DFT results

When the reaction [C7H5O2]* + HfCl4 → Cl* + [C7H5O2]HfCl3* at a full inhibitor layer of benzoic acid (bound by PhCOOH + OH* → C7H5O2* + H2O; 5.0 per nm²), less one molecule per cell, on amorphous HfO2 with 6.7 OH per nm² (1.19 nm² cell) is calculated with HSE06-D3(BJ)//r2SCAN+rVV10 (remark: not checked against measurements; in the adsorbed product the ligand only bridges to the surface; one patch of a glass that a learned potential made; other bonds change too), the reaction energy from the separated reactants to the adsorbed products is -0.42 eV.